DFT results

| Compound | Space group | Case | Functional | Remark | Result |
|---|---|---|---|---|---|
| CdAlPS | R3m | - | PBEsol | - | elastic stiffness constant C13 47.37 GPa; elastic stiffness constant C33 140.0 GPa; elastic stiffness constant C44 26.50 GPa; Hill-averaged Poisson ratio 0.317; longitudinal sound velocity vl (polycrystalline) 5.515 km s⁻¹; polycrystalline transverse sound velocity 2.857 km s⁻¹ |
| N | C222_1, #20 | under an applied pressure of 2 GPa | r²SCAN+D3(BJ) | doubtful: two programs disagree under rVV10 | lowest optical phonon frequency at Γ (imaginary shown as negative) 72.58 cm-1 |
| MoPt2-type WPt2 | - | -1.5% [100] uniaxial strain | HSE06 | without LO-TO splitting | highest phonon wavenumber at q = 0 (without LO–TO splitting) 194 cm-1 |
| Ir5Tl | Cmmm, #65 | - | PBEsol | - | formation energy per atom 0.35 eV atom⁻¹ |
| NiAs-type TiS | - | - | HSE06 | - | mean Fermi speed 3.254 10⁵ m/s |
| Nb4B2SnTe | P-6m2, #187 | - | HSE06 | - | atomic volume 16.4 Å3/atom |
| Sc3GaN | Pm-3m, #221 | - | MS1 | - | DOS near EF (about ±0.4 eV) 0.439 states/eV per atom |
| TaO | R-3m, #166 | under an applied pressure of 16 GPa | SCAN | - | DOS near EF (about ±0.2 eV) 0.374 states/eV per atom; mean Fermi speed 8.691 10⁵ m/s |
| Sr2Al3Zn | R-3m | - | PBEsol | - | elastic stiffness constant C33 104.0 GPa; elastic stiffness constant C44 35.38 GPa; polarization-averaged intraband plasma energy 5.348 eV; unscreened plasma energy in the basal plane 5.507 eV; free-carrier plasma energy in the c direction 5.013 eV; directionally averaged resistivity–mean free path product 12.12 10⁻¹⁶ Ω m² |
| ZrPt2Ag | I4/mmm, #139 | - | r2SCAN | - | formation energy per atom -0.81 eV atom⁻¹ |
| Hf2P2TeSe | Imm2, #44 | - | PBEsol | - | bulk elastic modulus 114 GPa |
| RuAlO4 | P2_1/c, #14 | - | PBEsol | - | lattice parameter a 5.326 Å; cell parameter along the b axis 4.443 Å; lattice parameter c 5.345 Å; crystallographic density Dx 5.503 g/cm3; mean NN distance 1.901 Å; cell angle beta (conventional cell) 113.6 ° |
| Zr2N2Se | P63/mmc | +0.5% biaxial strain in the (0001) plane | HSE06 | without LO-TO splitting | highest phonon wavenumber at q = 0 (without LO–TO splitting) 672 cm-1 |
| B3AlAsSb3 | P3m1 | - | r2SCAN | - | DOS near EF (about ±0.2 eV) 0.142 states/eV per atom |
| BaSr3O4 | Pm-3m, #221 | under an applied pressure of 8 GPa | LDA | - | calculated bandgap 2.07 eV |
| MgZnSSe | Pmm2 | +1% biaxial strain in the (001) plane | AM05 | - | calculated lowest direct band-gap energy E_dir 2.053 eV |
| Zn4Se2STe | Cm | - | GW (G0W0 from r²SCAN) | - | calculated bandgap 2.08 eV |
| Cd3MgSeTe3 | R3m | - | r2SCAN | - | formation energy per atom -0.74 eV atom⁻¹ |
| HfPbO4 | I-4m2, #119 | - | HSE06+BSE | - | index of refraction n at a wavelength of 589 nm accounting for electron-hole attraction 2.401 |
| Ti3Nb3Ir2 | Pmm2, #25 | - | LDA | doubtful: it includes the strain energy of another functional's geometry | formation energy per atom -0.52 eV atom⁻¹ |
| La2ZnNiO6 | R-3 | on the lattice of La2ZnPtO6 | optB86b-vdW | - | calculated bandgap 1.00 eV |
| CuCdGaS3 | Cm | -1.5% biaxial strain in the (001) plane | r2SCAN | - | atomic volume 20.4 Å3/atom |
| Ba2OsBiO6 | R-3, #148 | -1.5% [1-100] uniaxial strain | PBEsol | not the ground state; doubtful: the cells may differ in a second way, such as a distortion that only some of them made, so their differences needn't come from the stated change | atomic volume 15.2 Å3/atom |
| Y5N4 | R-3m, #166 | - | rVV10 | - | calculated bandgap 0.00 eV |